Computed values

crystal & case & theory & remark & energy with respect to the initial configuration at s = 1.89 Å [meV per 5-atom cell] \\
\hline
2D Al2O3 monolayer of the α-In2Se3 structure type & uniform polarization reversal at fixed lattice, starting with the fourfold metal below and sixfold above, s is the path length over all atoms & r2SCAN+rVV10 & not checked against measurements & 22.9 \\